Calculated properties

WC run on cubic strontium stannate (space group No. 221) finished: theoretical E_gap = 0.89 eV; vs measured: SrSnO3 (Pnma): band gap 4.0 eV (approximate value)
EAM (force field) run on hcp aluminum (space group No. 194), hcp (A3) input geometry finished: bulk modulus B_0 = 82 GPa; vs measured: Al (fcc, Fm-3m): bulk modulus 77 GPa